According to r2SCAN meta-GGA, yttrium at the Σ5 (001) twist grain boundary in face-centered cubic copper (site of lowest segregation energy, one solute atom per 0.64 nm²) has a shortest Y-Cu distance from the solute of 2.75 Å, a Bader charge of the Y solute of 1.63 e and a Voronoi volume of the Y solute of 15.6 Å³.